r2SCAN+rVV10 gives a GaSi2Se(0001) slab (P3m1) a specific surface energy of 0.1 J m-2.